CrFe3O6 (R3) by r2SCAN (remark: doubtful: it includes the strain energy of another functional's geometry) -> energy of formation -1.85 eV/atom
Ta3Co3Ge2Si (P-6) by PBEsol -> energy of formation -0.50 eV/atom
ordered InTe0.5Se0.25S0.25 (#156) by PET-MAD-S 1.6 (machine-learned potential) (remark: doubtful: it includes the strain energy of another functional's geometry) -> energy of formation -0.56 eV/atom
CsSrF3 (#221) by PBEsol -> energy of formation -3.42 eV/atom